DFT results

With LAK, we obtain for ZrS$_2$ (P6$_3$mc) (using the SnS$_2$ cell parameters) a computed minimum direct band gap of 1.908 eV.